W_i (intralayer) in free-standing monolayer 2H-MoS<sub>2</sub> was studied in HSE06 hybrid DFT (remark: the same atoms are lower as another defect; such values missed their lab check), where its trap level E<sub>t</sub> − E<sub>v</sub> (0/+) equals 0.35 eV, its trap depth E<sub>c</sub> − E<sub>t</sub> (0/+) equals 1.87 eV, its absolute (+1/0) transition level (vacuum level = 0) equals -6.02 eV, its trap level E<sub>t</sub> − E<sub>v</sub> (−/0) equals 2.36 eV, its trap depth E<sub>c</sub> − E<sub>t</sub> (−/0) equals -0.13 eV and its absolute (0/-1) transition level (vacuum level = 0) equals -4.02 eV. Within HSE06 hybrid DFT, N occupying the oxygen site in amorphous 2:3:1 In-Ga-Zn oxide (first shell of the O site before the defect is introduced: Ga at 1.98 Å, In at 2.14, 2.20 and 2.28 Å) (remark: a learned potential made the glass; not checked against measurements, and a related check on crystals missed; one site in one model) is found to have a trap level E<sub>t</sub> − E<sub>v</sub> (−/+) of 1.95 eV. Within r2SCAN meta-GGA, a vacancy of Te next to a vacancy of Te in ZnTe (F-43m) (in its lowest form at each charge) (remark: not checked against measurements) is found to have a trap level E<sub>t</sub> − E<sub>v</sub> (0/2+) of 0.76 eV, a pressure derivative of the (+2/0) level position above the valence-band maximum of -140 meV/GPa and a pressure coefficient of the depth of the (+2/0) charge transition level below the conduction band edge of 241 meV/GPa. Within PBEsol on r2SCAN geometries, Mg interstitial in a-CaMgSi<sub>2</sub>O<sub>6</sub> (ground-state site in each structural model, averaged over models) (remark: not checked against measurements; a learned potential made the glass) is found to have a trap level E<sub>t</sub> − E<sub>v</sub> (0/2+) of 3.10 eV. Within r2SCAN+rVV10 on r2SCAN geometries, Sn interstitial in a-HfO<sub>2</sub> (ground-state site in each structural model, averaged over models) (remark: not checked against measurements; a learned potential made the glass; an electronic state is unsure) is found to have a trap level E<sub>t</sub> − E<sub>v</sub> (+/2+) of 3.08 eV and a trap level E<sub>t</sub> − E<sub>v</sub> (0/+) of 3.10 eV. A Sc<sub>Zr</sub> center in ordered Hf<sub>0.5</sub>Zr<sub>0.5</sub>O<sub>2</sub> (Cmmm, #65) was studied in r2SCAN with HSE06 band edges + a polaron self-interaction correction (remark: less sure for a partly filled d or f shell; a charge may not be stable; the host's gap may be too narrow; this method missed its lab check), where its trap level E<sub>t</sub> − E<sub>v</sub> (−/0) equals 0.58 eV and its trap depth E<sub>c</sub> − E<sub>t</sub> (−/0) equals 4.71 eV. The La<sub>Zr</sub>–V<sub>O</sub> complex in monoclinic zirconia (P2<sub>1</sub>/c, #14) (ground-state configuration in each charge state) was studied in DD-r2SCAN (remark: not checked against measurements), where its trap level E<sub>t</sub> − E<sub>v</sub> (−/0) equals 5.01 eV, its pressure derivative of the (0/-1) level position above the valence-band maximum equals 15 meV/GPa and its pressure coefficient of the depth of the (0/-1) charge transition level below the conduction band edge equals -13 meV/GPa. Within DD-r2SCAN, a complex of Be replacing Si and vanadium replacing Si in 4H-silicon carbide (P6<sub>3</sub>mc, #186) (ground-state configuration in each charge state) (remark: not checked against measurements) is found to have a trap level E<sub>t</sub> − E<sub>v</sub> (2−/−) of 2.12 eV, a pressure derivative of the (-1/-2) level position above the valence-band maximum of 13 meV/GPa and a pressure coefficient of the depth of the (-1/-2) charge transition level below the conduction band edge of -10 meV/GPa. Within r2SCAN meta-GGA, an interstitial Y solute atom in amorphous Si:H with c_H = 10 at.% (ground-state site in each structural model, averaged over models) (remark: not checked against measurements; a learned potential made the glass; charge or spin leaves the guest in some cells; inside a band) is found to have a trap level E<sub>t</sub> − E<sub>v</sub> (2+/3+) of -0.12 eV. Bi on Al's site in Ga3AlP4 (P-43m) (an ordered alloy) was studied in r2SCAN with HSE06 band edges (remark: spin-orbit coupling matters here, and is left out), where its trap level E<sub>t</sub> − E<sub>v</sub> (+/2+) equals 0.57 eV, its trap depth E<sub>c</sub> − E<sub>t</sub> (+/2+) equals 1.72 eV, its trap level E<sub>t</sub> − E<sub>v</sub> (0/+) equals 1.20 eV and its trap depth E<sub>c</sub> − E<sub>t</sub> (0/+) equals 1.09 eV. Se on Zn's site in zinc-blende ZnSe (F-43m) (net spin 0 μB at charge 0 and 1 μB at charge -1) was studied in DD-r2SCAN, where its trap level E<sub>t</sub> − E<sub>v</sub> (−/0) equals 1.97 eV and its trap depth E<sub>c</sub> − E<sub>t</sub> (−/0) equals 0.84 eV. Within HSE06 hybrid DFT, a N<sub>i</sub> center in zinc blende indium phosphide (F-43m, #216) (remark: a lower state may be missing; this method missed its lab check) is found to have a trap level E<sub>t</sub> − E<sub>v</sub> (0/+) of 0.47 eV. The Si<sub>As</sub>–V<sub>Ga</sub> complex in zinc blende gallium arsenide (F-43m, #216) (ground-state configuration in each charge state) was studied in DD-r2SCAN (remark: the pair may not be bound), where its trap level E<sub>t</sub> − E<sub>v</sub> (3−/2−) equals 1.09 eV, its pressure derivative of the (-2/-3) level position above the valence-band maximum equals 9 meV/GPa and its pressure coefficient of the depth of the (-2/-3) charge transition level below the conduction band edge equals 105 meV/GPa. Cl on C's site in C (Fd-3m) (net spin 2 μB at charge -1 and 1 μB at charge -2) was studied in DD-r2SCAN, where its trap level E<sub>t</sub> − E<sub>v</sub> (2−/−) equals 5.46 eV and its trap depth E<sub>c</sub> − E<sub>t</sub> (2−/−) equals 0.13 eV. Within DD-RSH-CAM, interstitial Pt in ferroelectric LiNbO3 (R3c) (remark: a lower state may be missing; spin-orbit coupling matters here, and is left out; less sure for a partly filled d or f shell; an unsure finite-size correction; the carriers may be the host's own; a charge may not be stable; the guest may have taken a host atom's site; this method missed its lab check) is found to have a trap level E<sub>t</sub> − E<sub>v</sub> (5+/6+) of 1.20 eV and a trap depth E<sub>c</sub> − E<sub>t</sub> (5+/6+) of 4.99 eV. Interstitial Cl in zinc-blende ZnS (F-43m) was studied in DD-RSH-CAM (remark: a lower state may be missing; this method missed its lab check), where its trap level E<sub>t</sub> − E<sub>v</sub> (−/+) equals 2.16 eV and its trap depth E<sub>c</sub> − E<sub>t</sub> (−/+) equals 1.93 eV. Within G0W0@r2SCAN + r2SCAN relaxation energies, Er substituting for C in silicon carbodiimide nitride (Aea2) (remark: a charge may not be stable; the host's gap may be too narrow; not converged with the cell's size; not checked against measurements; 4f levels left out) is found to have a trap level E<sub>t</sub> − E<sub>v</sub> (+/2+) of 2.31 eV and a trap level E<sub>t</sub> − E<sub>v</sub> (0/+) of 2.56 eV. A Ca<sub>Te</sub> center in alpha-tellurium dioxide (P4<sub>1</sub>2<sub>1</sub>2, #92) was studied in G0W0@r2SCAN + r2SCAN relaxation energies (remark: the host's gap may be too narrow; the carriers probably lie mostly on the host's atoms; not converged with the cell's size; not checked against measurements), where its trap level E<sub>t</sub> − E<sub>v</sub> (2−/0) equals 1.38 eV. A Co<sub>i</sub> center in arsenic triselenide (C2/m, #12) was studied in r2SCAN+rVV10 with HSE06 band edges (remark: a lower state may be missing; less sure for a partly filled d or f shell; a charge may not be stable; this method missed its lab check), where its trap level E<sub>t</sub> − E<sub>v</sub> (2+/3+) equals 0.05 eV, its trap depth E<sub>c</sub> − E<sub>t</sub> (2+/3+) equals 1.01 eV, its trap level E<sub>t</sub> − E<sub>v</sub> (+/2+) equals 0.08 eV, its trap depth E<sub>c</sub> − E<sub>t</sub> (+/2+) equals 0.98 eV, its trap level E<sub>t</sub> − E<sub>v</sub> (0/+) equals 0.81 eV and its trap depth E<sub>c</sub> − E<sub>t</sub> (0/+) equals 0.25 eV. Within DD-RSH-CAM + a hydrogenic model with r2SCAN's band mass, a Cd<sub>Bi</sub> center in BiSbTe<sub>3</sub> (P2/m, #10) (ordered alloy) (remark: an unsure finite-size correction; spin-orbit coupling matters here, and is left out; this method missed its lab check) is found to have a trap level E<sub>t</sub> − E<sub>v</sub> (−/0) of 0.00 eV and a trap depth E<sub>c</sub> − E<sub>t</sub> (−/0) of 0.47 eV. The Mg<sub>In</sub>–V<sub>In</sub> complex in bixbyite indium oxide (Ia-3, #206) (6-fold O-coordinated In site (mean distance 2.18 Å) and 6-fold O-coordinated In site (mean distance 2.19 Å), total magnetic moment 4 μB for q = +2 and 3 μB for q = +1) was studied in HISS (remark: the same atoms are lower as another defect; the host itself traps this carrier about as well; this method missed its lab check), where its trap level E<sub>t</sub> − E<sub>v</sub> (+/2+) equals 0.97 eV and its trap depth E<sub>c</sub> − E<sub>t</sub> (+/2+) equals 2.57 eV. A Bi<sub>La</sub> center in hexagonal lanthanum oxide (P-3m1, #164) (spin magnetic moments of 1 and 0 μB in charge states +1 and 0, respectively) was studied in HSE06 hybrid DFT (remark: one charge is never the lowest (negative U); the host itself traps this carrier about as well), where its trap level E<sub>t</sub> − E<sub>v</sub> (0/+) equals 0.85 eV and its trap depth E<sub>c</sub> − E<sub>t</sub> (0/+) equals 4.39 eV. Within r2SCAN meta-GGA, an extra Pt atom in hydrogenated amorphous silicon nitride (SiN:H) with 20% H (mean over cells' lowest sites) (remark: not checked against measurements; the glass is a bond-switching model; charge or spin leaves the guest in some cells; the guest binds to a flaw of the glass in some cells; inside a band) is found to have a trap level E<sub>t</sub> − E<sub>v</sub> (3+/4+) of -0.75 eV and a trap level E<sub>t</sub> − E<sub>v</sub> (2+/3+) of -0.60 eV. Within HISS, a Tc<sub>Si</sub> center in β-silicon nitride (P6<sub>3</sub>/m, #176) (total magnetic moment 1 μB for q = -2 and 0 μB for q = -3, metastable configuration at q = -3) (remark: one charge is never the lowest (negative U); this method missed its lab check) is found to have a trap level E<sub>t</sub> − E<sub>v</sub> (3−/2−) of 6.47 eV and a trap depth E<sub>c</sub> − E<sub>t</sub> (3−/2−) of 0.16 eV.